Formula & System & Theory & Remark & Stable charge with the Fermi level at the VBM of GaAs [e] & Stable charge with the Fermi level at the CBM of GaAs [e] \\
\hline
As dangling bond (backed by two Ga and one Al) with S in place of the As near the interface of Al2O3 on As-terminated GaAs(001) & site in GaAs, distance to interface 2 = 1.0 Å, lower (001) face with As termination, next to Al$_2$O$_3$ & HISS & one site in one model; shallow levels aren't counted; the carrier is trapped on other atoms nearby & 2 & 0.00 \\